Calculated properties

Task: estimate the DFT-PBEsol result for monoclinic ordered K0.75Na0.75Li1.5As (Cm, no. 8) (remark: doubtful).
Answer: harmonic average of the effective mass of holes over crystal directions 1.479 m₀

Task: estimate the PBE+D3 result for orthorhombic CdZn2O3 (Immm, no. 71).
Answer: calculated VBM–CBM gap 0.19 eV

Task: estimate the DFT-PBEsol result for rhombohedral ordered Sc0.6In0.4N (R-3m, no. 166).
Answer: electron band mass 0.59 m₀

Task: estimate the PET-MAD-S 1.6 (machine-learned potential) result for orthorhombic Ca3La3Sn2 (Pmmm, no. 47) (-4.5% equibiaxial strain in (001), other strain components zero).
Answer: strain energy 41.28 meV atom⁻¹ and mean in-plane normal stress in the tension-positive convention -5.141 GPa

Q: What does SCAN give for L12 Ni3Fe (Pm-3m, no. 221) (remark: doubtful)?
A: The average vF is 3.909 10⁵ m/s.

Q: What does DFT-PBE give for tetragonal ordered Sc0.5Al0.5YN2 (P-42m, no. 111)?
A: The cell volume per atom is 15.3 Å³ per atom.

Task: estimate the DFT-PBE result for trigonal MgZn2O3 (P3m1, no. 156).
Answer: formation energy per atom -1.81 eV/atom

Task: estimate the GW (G0W0@PBE) result for InGaTe2 (I222) (remark: doubtful: the step to a band edge, which was taken from another method's bands, may not hold here).
Answer: calculated VBM–CBM gap 0.45 eV

Q: What does DFT (LDA) give for trigonal ordered In0.5Al0.5As0.5Sb0.5 (P3m1, no. 156) (uniaxial strain ∥ [11-20]: -1%)?
A: The average transverse strain is 0.266 %.

Task: estimate the MACE-MPA-0 (machine-learned potential) result for a sheet of VTeSe (on the lattice of NbTeSe).
Answer: lowest zone-centre optic mode frequency (negative when imaginary) 89.13 cm⁻¹

Task: estimate the DFT-PBEsol result for tetragonal Ba3O2S (I4/mmm, no. 139).
Answer: electron band mass 0.42 m₀

Q: What does DFT-PBEsol give for orthorhombic Zr2NiAuIn (Cmmm, no. 65) (+3.6% shear deformation between [001] and [010])?
A: The electronic DOS in a window of about ±0.2 eV centered on the Fermi energy is 0.586 states/eV per atom, the strain energy is 5.476 meV atom⁻¹ and the shear stress is 2.652 GPa.

Q: What does PET-OMat-S (machine-learned potential) give for WMoMnB2 (Cmmm) (-0.75% biaxial strain in the (001) plane)?
A: The cell volume per atom is 10.5 Å³ per atom.

Q: What does DFT-r2SCAN give for monoclinic In2GaSb3 (Cc, no. 9) (-0.5% isotropic strain within the (010) plane) (remark: doubtful: the gap is so narrow that the bands may be crossed or inverted)?
A: The calculated smallest valence-to-conduction band gap at the same k-point is 0.140 eV.

Task: estimate the DFT-PBE result for cubic Re12Co12Al5 (I-43m, no. 217).
Answer: a 9.214 Å

Task: estimate the PET-MAD-S 1.6 (machine-learned potential) result for SnSi5C6 (P3m1) (at 10 GPa).
Answer: cell volume per atom 10.8 Å³ per atom